When Pt₂RuV in P4/mmm is calculated with DFT-PBEsol, the magnetization M is 0.06 μB per atom.

When MoSSe in P21/m (on the lattice of SnSSe) is calculated with r2SCAN+rVV10, the magnetization M is 0.67 μB per atom.

When Co₃Pd₄RuSi₄ in I-42m is calculated with HSE12s (remark: doubtful: the cell isn't fully relaxed), the magnetization M is 0.41 μB per atom.

We ran DFT-HSE06 on cubic calcium ferrate(IV) and found that its magnetization M is 0.80 μB per atom.